Calculated properties

## FeNi2ZnC (P4/mmm)
DFT (r2SCAN) results
Fe 3d contribution to N(E<sub>F</sub>) in states per eV per Fe atom: 0.30
Ni 3d contribution to N(E<sub>F</sub>) in states per eV per Ni atom: 0.49
Zn 3d contribution to N(E<sub>F</sub>) in states per eV per Zn atom: 0.004
C 2p contribution to N(E<sub>F</sub>) in states per eV per C atom: 0.24

## RbCuMoBr6 (C2)
hybrid DFT (HSE06) results
maximum absolute local magnetic moment on Mo (atomic-sphere integration): 2.19 Bohr magnetons
maximum absolute local magnetic moment on Cu (atomic-sphere integration): 0.58 Bohr magnetons

## In<sub>4</sub>AgSr (Cmcm)
DFT (r2SCAN) results
remark: metallic, and in good metals electrons carry most of the heat
κ<sub>el</sub> at room temperature from the Wiedemann–Franz relation: 26 W/m·K
B/G: 2.18
longitudinal wave speed c<sub>L</sub>: 3.30 km/s
transverse sound velocity: 1.76 km/s
average speed of sound: 1.97 km/s
Debye characteristic temperature: 198 K
κ<sub>L</sub>,min: 0.43 W/m·K

## ZrNaRbBr<sub>6</sub> (P-31c)
r²SCAN+rVV10 results
n-type DOS effective mass: 6.9 m_0
effective density of states at the conduction band edge at room temperature: 4.5e+20 cm⁻³
energy separation to the next conduction band: 0.00 eV
hole effective mass: 14 m_0
hole density-of-states effective mass: 21 m_0
effective density of states at the valence band edge at room temperature: 2.4e+21 cm⁻³

## Y8SbP3Te4 (R-3m)
r²SCAN+rVV10 results
elastic tensor component C<sub>11</sub>: 136 GPa
elastic tensor component C<sub>12</sub>: 36.3 GPa
elastic tensor component C<sub>13</sub>: 51.4 GPa
elastic tensor component C<sub>33</sub>: 120 GPa
elastic tensor component C<sub>44</sub>: 61.0 GPa
elastic tensor component C<sub>14</sub>: -21.0 GPa

## Ba3YAs3 (P21/c)
r²SCAN+rVV10 shifted to the HSE06 gap results
n<sub>∞</sub>: 2.69
ε<sub>∞</sub>: 7.24
refractive index at a wavelength of 589 nm: 3.52
birefringence in the long-wavelength limit: 0.070
Δn(589 nm): 0.400
direct optical absorption onset E<sub>onset</sub> at 1 μm⁻¹: 2.05 eV

## AlSrSi (P6<sub>3</sub>/mmc)
DFT (r2SCAN) results
volume-normalized absorption cross section of a small nanosphere in water (400–700 nm): 12 μm²/μm³
volume-normalized absorption cross section of a small nanosphere in water (700–1350 nm): 12 μm²/μm³

## C<sub>28</sub>H<sub>26</sub>N<sub>2</sub>Te<sub>2</sub> (P-1)
r²SCAN + SOC results
spin splitting of the valence band: 0.00 meV
α (VB spin splitting): 0.00 eV Å
conduction-band spin splitting: 0.00 meV
k-linear conduction-band spin-splitting coefficient: 0.00 eV Å

## Ru<sub>2</sub>MgLa<sub>2</sub> (C2/c)
DFT (r2SCAN) results
ε<sub>2</sub> at 3 eV excluding the intraband (Drude) term: 17
ε<sub>2</sub> at 5 eV excluding the intraband (Drude) term: 7.8

## V<sub>3</sub>MgO<sub>9</sub> (C2/c)
DFT (r2SCAN) results
mean Bader atomic volume of magnesium: 4.7 Å³
mean Bader atomic volume of vanadium: 7.8 Å³
mean Bader atomic volume of oxygen: 18.4 Å³

## Ba3Sr3ZnIn2 (P-62m)
DFT (r2SCAN) results
EFG tensor eigenvalue V<sub>zz</sub> for Ba: 3.76 ×10²¹ V/m²
EFG asymmetry (Ba): 0.20
magnitude of C<sub>Q</sub>(Ba): 21.4 MHz
highest NQR transition frequency for Ba: 10.8 MHz
EFG tensor eigenvalue V<sub>zz</sub> for Sr: 6.36 ×10²¹ V/m²
EFG asymmetry (Sr): 0.09

## Zr5Co2Bi2 (Cmce)
DFT (r2SCAN) results
volume: 22 Å³ per atom